Crystal & Symmetry & Case & Functional & Result \\
\hline
PbSn$_2$CdTe$_4$ & Pmm2 & keeping the PbSn$_2$ZnTe$_4$ lattice & r2SCAN & ⟨d$_{NN}$⟩ 3.097 Å; mean Cd-site bond distance (CN = 2) 2.993 Å \\
BaMg$_2$Cd$_3$ & P4/mmm & keeping the BaMg$_2$Au$_3$ lattice & r2SCAN & ⟨d$_{NN}$⟩ 2.956 Å; average Cd-site bond length (first coordination sphere) 2.912 Å \\
Bi2SiN2O2 & P-3m1 & on the lattice of Bi2CN2O2 & r2SCAN & ⟨d$_{NN}$⟩ 1.923 Å; mean Si-site bond distance (CN = 2) 1.576 Å \\
Sr$_2$Ca$_3$Ni$_2$ & C2/m & keeping the Sr$_2$Ca$_3$Pt$_2$ lattice & r2SCAN & ⟨d$_{NN}$⟩ 3.002 Å; mean Ni-site bond distance (CN = 7) 3.048 Å \\
Ni5AgSe & P4/mmm & on the lattice of Pd5AgSe & r2SCAN & ⟨d$_{NN}$⟩ 2.644 Å; average Ni-site bond length (first coordination sphere) 2.795 Å \\
Zr$_4$TiMg$_5$ & P4/mmm & under biaxial strain of +2% in the (001) plane, other dimensions fixed & r2SCAN & ⟨d$_{NN}$⟩ 3.047 Å; shortest center-to-vertex distance in the Ti coordination polyhedron 2.974 Å; longest Ti–X distance (X = first-shell neighbor) 2.974 Å \\
Sr$_2$CuO$_3$ & Immm & under biaxial strain of +3% in the (100) plane, other dimensions fixed & r2SCAN & ⟨d$_{NN}$⟩ 2.183 Å; shortest center-to-vertex distance in the Sr coordination polyhedron 2.583 Å; longest Sr–X distance (X = first-shell neighbor) 2.683 Å \\
TaW$_3$Se$_8$ & Imm2 & [100] axis strained by +1.5%, remaining dimensions unchanged & r2SCAN+D3(BJ) & ⟨d$_{NN}$⟩ 2.539 Å; shortest center-to-vertex distance in the W coordination polyhedron 2.526 Å; longest W–X distance (X = first-shell neighbor) 2.552 Å \\
Ni$_2$AgRu$_4$ & Imm2 & keeping the Ni$_2$AgCu$_4$ lattice & r2SCAN & ⟨d$_{NN}$⟩ 2.515 Å; mean Ru-site bond distance (CN = 12) 2.564 Å \\
V$_2$Cr$_2$C$_3$ & C2/m & under biaxial strain of +1.5% in the (001) plane, other dimensions fixed & r2SCAN & ⟨d$_{NN}$⟩ 1.976 Å; shortest center-to-vertex distance in the C coordination polyhedron 1.951 Å; longest C–X distance (X = first-shell neighbor) 2.089 Å \\
LuInCl$_2$Br$_4$ & C2 & keeping the YLuCl$_2$Br$_4$ lattice & HSE06+D3 & ⟨d$_{NN}$⟩ 2.639 Å; mean In-site bond distance (CN = 6) 2.654 Å \\
Sc$_5$Sb & Cmmm & keeping the Ti$_5$Sb lattice & r2SCAN & ⟨d$_{NN}$⟩ 2.841 Å; mean Sc-site bond distance (CN = 12) 2.933 Å \\
CaAg$_2$Ga$_3$ & P6/mmm & keeping the SrAg$_2$Ga$_3$ lattice & r2SCAN & ⟨d$_{NN}$⟩ 2.829 Å; mean Ca-site bond distance (CN = 18) 3.463 Å \\
Ni7Ag4 & C2/m & on the lattice of Pt7Ag4 & r2SCAN & ⟨d$_{NN}$⟩ 2.553 Å; mean Ni-site bond distance (CN = 12) 2.665 Å \\
AgIn$_3$Sb$_3$ & Fmm2 & keeping the CuIn$_3$Sb$_3$ lattice & PBEsol & ⟨d$_{NN}$⟩ 3.066 Å; mean Ag-site bond distance (CN = 12) 3.028 Å \\
Cu$_2$ZnO$_4$ & I4$_1$/a & keeping the Ag$_2$ZnO$_4$ lattice & r2SCAN & ⟨d$_{NN}$⟩ 1.916 Å; mean Cu-site bond distance (CN = 4) 1.893 Å \\
Cu$_2$RhCo$_4$Ni & P4/mmm & keeping the Ir$_2$RhCo$_4$Ni lattice & PBEsol & ⟨d$_{NN}$⟩ 2.513 Å; mean Cu-site bond distance (CN = 12) 2.545 Å \\
Al5Cd & Pmma & on the lattice of Al5Zn & r2SCAN & ⟨d$_{NN}$⟩ 2.693 Å; mean Cd-site bond distance (CN = 11) 2.794 Å \\
CuBiO$_2$ & P2$_1$/m & - & r2SCAN & ⟨d$_{NN}$⟩ 1.913 Å; lattice parameter a 6.076 Å; b 3.577 Å; c-axis lattice parameter 6.682 Å; interaxial angle β in the conventional cell 117.0 ° \\
C12H4I4O2S4 & P-1 & +1% biaxial strain in the (100) plane, other dimensions held & r2SCAN+rVV10 & ⟨d$_{NN}$⟩ 1.427 Å; shortest center-to-vertex distance in the O coordination polyhedron 1.238 Å; longest O–X distance (X = first-shell neighbor) 1.238 Å \\
MnRuZnGa & F$\bar{4}$3m & UUDD spin arrangement & PBEsol & ⟨d$_{NN}$⟩ 2.575 Å \\
B$_6$P$_5$As & Cm & under +2.25% shear between [001] and [010] & r2SCAN & ⟨d$_{NN}$⟩ 1.960 Å; shortest center-to-vertex distance in the B coordination polyhedron 1.936 Å; longest B–X distance (X = first-shell neighbor) 2.055 Å \\
TiVPtS$_6$ & Cm & keeping the TiVPtSe$_6$ lattice & r2SCAN+D3(BJ) & ⟨d$_{NN}$⟩ 2.387 Å; mean S-site bond distance (CN = 3) 2.429 Å \\
Na$_2$PdNiO$_4$ & P2/m & uud state & PBEsol & ⟨d$_{NN}$⟩ 2.115 Å \\